Simulation summary

CsCl-type RuSi by r2SCAN → λ 0.158, electronic mean free path ℓ at 300 K 41.93 nm
wurtzite MgS (P63mc) by vdW-DF-cx → computed lowest direct band-gap energy E_dir 3.433 eV
rock salt PbTe by PBE0 → computed lowest direct band-gap energy E_dir 1.420 eV; vs lab value: smallest direct gap = 0.32 eV (rocksalt, 300 K)
VNbC (P3m1) by r2SCAN → min. optical phonon freq. at Γ (imag. as negative) 180.6 cm-1